{"compound": "monoclinic GeSi₂N₄(010) surface", "space_group": "P2₁/m", "system": "thickness t = 4.4 Å", "method": "PBE0@PBE", "electron affinity (EA) [eV]": 4.56}